DFT results

Within r²SCAN+rVV10, CsAuPo (space group Pmma, no. 51) is found to have an electron effective mass mn* (density of states) of 0.62 m₀, a conduction-band effective DOS at 300 K of 1.2e+19 cm^-3, an energy separation to the next conduction band of 0.48 eV, a hole effective mass of 0.54 m₀, a valence band DOS mass of 0.75 m₀ and a 300 K effective density of valence-band states NV of 1.6e+19 cm^-3.

actinium silver molybdenum oxide (AcAgMo2O8) (space group P-3m1, no. 164) was studied in r2SCAN, where its electron effective mass mn* (density of states) equals 13 m₀, its conduction-band effective DOS at 300 K equals 1.1e+21 cm^-3, its energy separation to the next conduction band equals 0.00 eV, its valence band DOS mass equals 38 m₀, its 300 K effective density of valence-band states NV equals 5.8e+21 cm^-3 and its ΔE(VB1–VB2) equals 0.00 eV.